RPBE predicts that migration of the Zn_Ag–Vac_Ag pair in Ag (path: the lowest for long-range travel) (remark: a rival form or path lies close; the same calculation in PBEsol missed its lab check) has a ΔP_min, lowest principal value of the transition-state elastic dipole tensor less the orientational average of the ground-state one (P > 0 for expansion) of -0.1 eV, an intermediate principal value of the saddle-point elastic dipole tensor relative to the orientation-averaged ground state (positive = expansive) of 0.4 eV and a largest principal value of the saddle-point elastic dipole tensor relative to the orientationally averaged ground-state dipole tensor (positive for lattice expansion) of 4.0 eV. r2SCAN ΔSCF on r2SCAN+rVV10 geometries gives a Hf atom (bonded to H and 4 Cl) of intact adsorbed HfCl4 on β-Si3N4(0001) with 6.0 Si-H and 6.0 NH per nm² (adsorbate coverage of 0.67 per nm²) (remark: its lab check passed, but had no case like this; its calibration, in a metal, may not carry over; less sure, as electrons probably drifted into a level that the hole pulls down; less sure for a transition metal in a compound) an EB(Hf 4f7/2) (adsorbate-free surface E_vac = 0, calibrated to one experimental line) of 22.66 eV. r²SCAN predicts that an O atom (bonded to 3 In and 1 Zn; 3.96 Å from the defect) at interstitial H (charge +1; as a hydroxyl; nearest metals Zn at 2.4 Å, In at 2.5 Å, Zn at 2.7 Å, In at 2.8 Å and Ga at 2.8 Å) in amorphous In-Ga-Zn oxide (In:Ga:Zn = 3:1:2) (remark: such values missed their lab check; a learned potential made the glass) has a NQCC C_Q for ¹⁷O of 2.11 MHz and a quadrupolar asymmetry of 0.12. rev-vdW-DF2 predicts that AlH2(CH3) adsorbed on the (100) facet of NiAl with Al as the terminating layer (remark: this method missed its lab check) has a surface binding energy of the adsorbate, Eb (negative if bound) of -2.76 eV and a formation energy referenced to solid Al and gas-phase CH4 and H2 of -1.18 eV. r2SCAN + Landauer transport gives Sn-for-Ti substitution at the (113) twin boundary of C54-TiSi2 (solute coverage 1.4 nm⁻², axes a < b < c) (remark: this method missed its lab check on pure metals' clean boundaries; may not be converged) an excess specific resistance relative to the clean boundary of 0.43 fΩ m², a Sharvin-corrected specific resistance of 2.10 fΩ m², a R̄ of 55.8 % and a Landauer conductance per unit cross-sectional area of 0.2658 ×10¹⁵ S/m². RPBE//rev-vdW-DF2 predicts that CH2CH2I coadsorbed with EtCp on Ir(111) (EtCp preadsorbed at 1.9 nm⁻²) (supercell area of 1.61 nm²) (remark: the same calculation in rev-vdW-DF2 missed its lab check on clean surfaces) has a ΔEf (vs. CH4(g), HI(g), H2(g)) of 2.08 eV. r2SCAN+rVV10 on r2SCAN geometries predicts that the recoil ejection of SiF from the surface of H-passivated Si(110) (one H per top-layer Si) after substitution of F for H at 0.8 nm⁻² (1.25 nm² cell, 0 K, initial velocity along the outward normal given to the whole SiF unit, which is anchored by 3 Si-Si bonds and whose Si sits 1.31 Å below the top atom) (remark: the same calculation in r2SCAN missed its lab check on differences between elements' cohesive energies) has a frozen-fragment dissociation energy for loss of neutral SiF of 6.81 eV. GGA-PBEsol predicts that the band of the bend of OH bonded to Si (mixed with the Si-O stretch of OH bonded to Si; motion of the slab's own bonds; one mode per cell) at the reacting site after the step O-MoOCl3* + H2S → O-MoOCl2(SH)* + HCl (earlier: MoOCl4 binds at O-H and loses Cl as HCl) on Q³ α-cristobalite SiO2(101) surface (4.9 SiOH nm⁻²) (1.6 nm² surface cell) (remark: such values missed their lab check in r2SCAN+rVV10; the product may have lower forms; less sure, as it couples to atoms that were held) has a ν̃_harm of 845 cm⁻¹. ωB97X-D3(BJ) gives gaseous Pt(SiCl3)(CH3)(cod) (cod: 1,5-cyclooctadiene) a molecular dipole moment of 7.97 D. r²SCAN gives an O atom (bonded to 2 Ga and 1 Zn; 3.60 Å from the defect) at an O vacancy holding two H (charge +2; as one H on metal and a hydroxyl; the missing O was bonded to 3 Ga; nearest metals Ga at 1.6 Å, Ga at 2.6 Å, Ga at 3.0 Å, Ga at 3.3 Å and Ga at 3.3 Å) in a-GaZnO (Ga:Zn = 5:1) (remark: not checked against measurements; a learned potential made the glass; without the cell's charged background, about 0.2 eV higher per unit of positive charge; with the core hole its sign may differ) an initial-state O 1s core-level binding energy shift relative to the O average in the defect-free film of 0.17 eV and an O 1s binding energy shift in the initial-state approximation, relative to the same atom without the defect of 0.13 eV. HSE gives Al on Hf's site next to Ti on Hf's site in HfZrO4 (Pc) (polar orthorhombic phase, Hf and Zr in alternate (001) planes, charge 0, spin 1/2, about C1 symmetry, nucleus: Hf with 7 O at 2.05 to 2.30 Å, 3.61 Å from the atom with the most spin) (remark: a lower, rearranged state exists; the isotropic part lacks core polarization) a ¹⁷⁷Hf principal hyperfine coupling constant (smallest in magnitude) of -6.46 MHz, a ¹⁷⁷Hf A-tensor eigenvalue of intermediate magnitude of -7.62 MHz and a hafnium-177 hyperfine interaction tensor eigenvalue farthest from zero of -7.66 MHz. r2SCAN+rVV10 predicts that a CaTiO3-based perovskite alloy with 4 Ba on the Ca sublattice and 4 Hf on the Ti sublattice per 8 formula units (one special quasirandom structure, stress-free, space group P1) (remark: not checked against measurements) has a Ba-site ECoN of 10.5, a maximum displacement of barium atoms from their ideal sites of 0.15 Å, an average length of the bonds to titanium of 1.939 Å, a minimum bond length around Ti of 1.795 Å, a Ti-site ECoN of 5.1 and a maximum displacement of titanium atoms from their ideal sites of 0.26 Å. HISS predicts that the complex of F with a Ge dangling bond (three Ge neighbors) in the vicinity of the Ge(001)/GeO2 interface (0.8 Å from interface 1 on the Ge side) (remark: one site in one model; shallow levels aren't counted; a lower structure may be missing) has a stable charge state throughout the Ge band gap of 0.00 e. r2SCAN+rVV10 gives the reaction Y-O + H2 → Y-H + H-O of one molecule with one Y-O bond in Y2O3 with an amorphous structure (one typical site with d(Y–O) = 2.49 Å, CN(attacked Y) = 5 O, CN(leaving O) = 4 Y, ∠Y–O–Y = 102°, 114° and 115° to this bond) (remark: this method missed its lab check on reaction energies; a learned potential made the glass; other bonds change too; the search is unsure in glasses with a metal; the molecule falls apart with no barrier) a product-state energy with the free molecule plus empty glass as the zero of energy (negative = more stable) of 0.81 eV. HSE predicts that a vacancy on an O site near the interface of nitrided SiO2 with Si(110) (site in the amorphous SiO2 film, 3.4 Å off interface 1, CN = 2 (Si)) (remark: one site in one model; one charge is only metastable; this method missed its lab check) has a Fermi level above the amorphous SiO2 VBM at which charge states +1 and 0 have equal formation energy of 2.08 eV and a (+1/0) charge transition level below the CBM of amorphous SiO2 of 5.39 eV. r2SCAN+rVV10//rev-vdW-DF2 predicts that the loss of one N atom from adsorbed N2O to the Mo(110) surface, leaving NO* and N*, at a (CH3)3CN precoverage of 2.9 per nm² (supercell area of 1.75 nm²) (remark: the same calculation in rev-vdW-DF2 missed its lab check on clean surfaces' barriers; an adsorbed state may be short-lived; it may split as it lands) has a transition-state energy relative to the adsorbed reactant of 0.04 eV.